Computed values

| Compound | Space group | Functional | Remark | Energy relative to the P-6m2 order with 0% unlike pairs [meV/atom] |
|---|---|---|---|---|
| BiCu2Ba2As | #51 | PET-MAD-S 1.6 (machine-learned potential) | - | -9.626 |
| AuAgCs2S2 | #40 | HSE06 | doubtful: it includes the strain energy of another functional's geometry | -1.006 |
| MoWS4 | #51 | PET-OMAD-S (machine-learned potential) | doubtful: it includes the strain energy of another functional's geometry | -3.484 |